First-principles data

moganite (O2Si), (001) facet, 13.7-Å-thick slab by HSE06@PBE -> electron affinity 4.12 eV [experimental value: O2Si (phase not stated): electron affinity 0.9 eV]
Bi3SbTe6, neutral Bi vacancy (site 1 of 3) in a sheet, 20-atom cell by PBE -> work function 4.56 eV
Ru-Ni-Cu compound RuNiCu3 [I4mm], (110) facet, 7.1-Å-thick slab by LDA -> work function 4.96 eV
N2OTi2Zr [I4mm] by PBEsol -> volume 10.3 Å³/atom
FeMnSSe [Pmm2] by vdW-DF-cx (remark: doubtful: it includes the strain energy of another functional's geometry) -> formation energy -0.37 eV/atom
AgCuSn [I4/mmm], (100) surface, 8.2 Å film by r²SCAN -> density of states within about 0.2 eV of the Fermi level 0.344 states/eV per atom
(0001)-oriented Re surface [P6_3/mmc], 4.5-Å-thick slab by WC -> calculated band gap 0.00 eV [experimental value: bulk Re (phase not stated): band gap 0 eV (a metal, no gap)]
(0001)-oriented hexagonal Gd2O3 surface [P-3m1], 11.7-Å-thick slab by HSE06+D3(BJ) -> calculated band gap 5.18 eV [experimental value: bulk Gd2O3 (bixbyite, Ia-3): band gap 5.3 eV]
cesium potassium chloride CsK3Cl4 [Pm-3m], point defect V_Cl⁰ (next to 6 K), 32-atom supercell, referenced to the pure elements by PBE -> formation energy 4.44 eV
MoSeTe [P63mc], sheet, 2 layers by MACE-MPA-0+D3(BJ) (machine-learned potential) -> cleavage energy 0.61 J/m2
Na-Zn compound Na2Zn [I4/mcm], (101) facet, 6.7-Å-thick slab by PBE -> work function 2.81 eV
barium aluminum silicide Ba3Al2Si2 [Immm], (010) facet, 10.2-Å-thick slab by vdW-DF-cx -> density of states within about 0.2 eV of the Fermi level 0.630 states/eV per atom
copper rhodium selenide CuRh2Se4 [I4_1/amd], point defect As_Se, on 1 of 16 sublattice sites by r²SCAN -> density of states within about 0.4 eV of the Fermi level 0.389 states/eV per atom
C3Hf4N [Pm-3m], point defect Hf_i⁰, supercell size: 32 atoms by TPSS -> density of states within about 0.4 eV of the Fermi level 0.245 states/eV per atom
TaNb3Ge2Se2 [C2] by PBE -> formation energy -0.47 eV/atom
palladium nickel silicide PdNiSi2 [Pmc2_1], (010) facet, 11.7-Å-thick slab by PBEsol -> work function 4.37 eV
barium copper oxide BaCuO2 [Cmcm], (001) facet, 4.0-Å-thick slab by r²SCAN -> ionization potential 3.87 eV
zinc tin oxide ZnSnO3 [C2/m], (100) facet, 19.0-Å-thick slab by PBE+D3(BJ) -> electron affinity 5.53 eV
Ta-Mo compound TaMo, thin film exposing the (100) face, thickness ≈ 10 Å by PBE -> density of states within about 0.2 eV of the Fermi level 1.272 states/eV per atom
InAlN2 [I-42d], (110) surface, 6.7 Å film by PBE -> ionization potential 5.21 eV
beta-Ga2O3 [C2/m] by HSE06@PBE -> calculated band gap 3.68 eV [experimental value: band gap 4.9 eV (bulk)]
BiSbSe2Te [C2/m], 2D sheet, 2L by PBE0@PBE -> calculated band gap 1.42 eV [experimental value: bulk BiSbSe2Te (phase not stated): band gap 0.3 eV (single crystal, approximate, bulk gap of topological insulator)]
tungsten arsenide WAs2 [C2/m], (100) facet, 16.0-Å-thick slab by WC -> work function 4.70 eV
GeSn4SiN8 [Pm] by PBEsol -> mean distance from Si to its 4 nearest neighbours 1.789 Å, mean distance from Sn to its 4 nearest neighbours 2.026 Å